Calculated properties

Q: What does DFT-PBE give for antiperovskite Fe₃GaN in Pm3̄m, no. 221?
A: The maximum local magnetic moment is 1.67 μB, the saturation magnetic polarisation Js is 1.13 T, the Fermi-level spin polarization magnitude is 9 % and the E(lowest non-FM order) − E(FM) is 12 meV per magnetic atom.

Task: estimate the r2SCAN+U result for Cl₃CrTl in I4/mcm, no. 140.
Answer: net magnetization 0.80 μB per atom